Calculated properties

formula, space group, functional, crystal density [g/cm3], energy relative to competing phases [meV/atom], cohesive energy of the solid [eV per atom], total density of states (TDOS) at E_F [per eV per atom], experiment
CsMo6Se7, R-3, r²SCAN, 6.09, 8, 4.48, 0.38, density 6.33 g/cm³ (X-ray density from lattice parameters)